Simulation summary

Q: What does DFT-HSE06 give for Ca2ScIn2GaO8 (C2/m, No. 12)?
A: The volume is 13.3 Å³ per atom.

Task: estimate the DFT-r2SCAN result for LiZnGa (P63/mmc, No. 194).
Answer: volume 15.5 Å³ per atom

Task: estimate the r2SCAN+rVV10 result for Heusler Ni2TaAl.
Answer: volume 13.0 Å³ per atom

Q: What does DFT-r2SCAN give for Au2SbAsTe2 (P21/c, No. 14)?
A: The volume is 27.3 Å³ per atom.

Q: What does DFT-r2SCAN give for HgAs2 (Pna21, No. 33)?
A: The volume is 27.6 Å³ per atom.

Q: What does DFT-r2SCAN give for ScAsS (P21/m, No. 11)?
A: The volume is 22.2 Å³ per atom.

Task: estimate the rev-vdW-DF2 result for BiMgSiF9 (R3c, No. 161).
Answer: volume 13.2 Å³ per atom

Q: What does r2SCAN+rVV10 give for Sc2S3 (Fddd, No. 70)?
A: The volume is 21.1 Å³ per atom.

Q: What does DFT-PBEsol give for Ir2Sb3 (P63/mmc, No. 194)?
A: The volume is 21.0 Å³ per atom.

Q: What does r2SCAN+rVV10 give for MgZrTe2IBr (P3m1)?
A: The volume is 31.1 Å³ per atom.

Q: What does DFT-r2SCAN give for TiNb2Ge (P42/mmc, No. 131)?
A: The volume is 16.7 Å³ per atom.

Task: estimate the DFT-r2SCAN result for Re2IrAl2 (I4/mmm, No. 139).
Answer: volume 13.8 Å³ per atom